First-principles data

crystal  symmetry  system  functional  result
SnSi2O6  C2, monoclinic  uniaxial ε_[100] = +2%, ε⊥ = 0  LDA  E(ε) − E(0) 0.521 meV per atom; longitudinal stress in uniaxial tension (+) or compression (−) 0.986 GPa
MoWS2Se2  P3m1, trigonal  +2% biaxial strain parallel to (0001), zero out-of-plane strain  GFN1-xTB (tight binding)  E(ε) − E(0) 8.648 meV per atom; direction-averaged in-plane stress σip (positive for tension) 3.660 GPa
NbSiC2  P3m1  +2% uniaxial strain along [11-20]  PET-OMAD-S (machine-learned potential)  E(ε) − E(0) 4.085 meV per atom; longitudinal stress in uniaxial tension (+) or compression (−) 5.285 GPa
Ni6Pt7Co  C2/m, monoclinic  uniaxial ε_[001] = +1.5%, ε⊥ = 0  EAM (force field)  E(ε) − E(0) 2.595 meV per atom; longitudinal stress in uniaxial tension (+) or compression (−) 4.303 GPa
zinc telluride (ZnTe)  P63mc, hexagonal  under uniaxial strain of -0.75% in the [11-20] direction  Stillinger-Weber (force field)  E(ε) − E(0) 0.271 meV per atom; longitudinal stress in uniaxial tension (+) or compression (−) -0.407 GPa
SnGe3SeTe3  Cm  -2% biaxial strain in the (001) plane  PBE  E(ε) − E(0) 6.778 meV per atom; direction-averaged in-plane stress σip (positive for tension) -1.914 GPa
TaNb2CN2  P-6m2  +1.5% biaxial strain in the (0001) plane  PET-MAD-S 1.6 (machine-learned potential)  E(ε) − E(0) 9.822 meV per atom; direction-averaged in-plane stress σip (positive for tension) 9.065 GPa
MoO3  -  sheet, -1.6% biaxial strain in its plane  PBE  E(ε) − E(0) 4.523 meV per atom; average in-plane stress σ2D (+ tensile, − compressive) -2.347 N/m
PtZrS4  P2/m, monoclinic  +1.6% biaxial strain parallel to (100), zero out-of-plane strain  PBE+D3(BJ)-ATM  E(ε) − E(0) 4.779 meV per atom; direction-averaged in-plane stress σip (positive for tension) 2.321 GPa
B4As3Sb  Cm  -2% biaxial strain in the (001) plane  AM05  E(ε) − E(0) 11.39 meV per atom; direction-averaged in-plane stress σip (positive for tension) -6.421 GPa
Ti4CN3  Pm-3m, cubic  under uniaxial strain of -1% in the [110] direction  PET-OMat-S (machine-learned potential)  E(ε) − E(0) 1.282 meV per atom; longitudinal stress in uniaxial tension (+) or compression (−) -4.233 GPa
Zn2SeTe  P3m1, trigonal  (11-20)-plane biaxial strain: +1.5%  PET-OMat-S (machine-learned potential)  E(ε) − E(0) 3.255 meV per atom; direction-averaged in-plane stress σip (positive for tension) 1.299 GPa